Simulation summary

[r2SCAN meta-GGA] (Cu₀.₇₅P₀.₂₅)₂O [Pn3̄m], random mixed crystal (remark: The cell didn't keep the structure that is given, since its atoms moved up to 2.7 Å from their sites and it was strained by 6%, so its values are those of a distorted form): mean lengths of the given structures bonds (Cu–O) = 2.08 Å, mean lengths of the given structures bonds (P–O) = 2.34 Å
[r²SCAN+rVV10] Hg₀.₈₆₇Ge₀.₁₃₃Te [F4̄3m], random mixed crystal (remark: The cell didn't keep the structure that is given, since its atoms lie 0.42 Å (rms) from their sites and it was strained by 5%, so its values are those of a distorted form): mean lengths of the given structures bonds (Hg–Te) = 2.85 Å, mean lengths of the given structures bonds (Ge–Te) = 2.83 Å
[r²SCAN+rVV10] Hf(Se₀.₉₆₃O₀.₀₃₇)₂ [P3̄m1], random mixed crystal (remark: The cell didn't keep the structure that is given, since its atoms moved up to 0.9 Å from their sites, so its values are those of a distorted form): mean lengths of the given structures bonds (Hf–Se) = 2.67 Å, mean lengths of the given structures bonds (Hf–O) = 2.10 Å
[r2SCAN meta-GGA] LaBiSn2O7 [Fd-3m], random alloy (remark: The cell didn't keep the structure that is given, since the atoms of one kind of site moved 0.26 Å together, so its values are those of a distorted form): mean lengths of the given structures bonds (La–O) = 2.56 Å, mean lengths of the given structures bonds (Bi–O) = 2.58 Å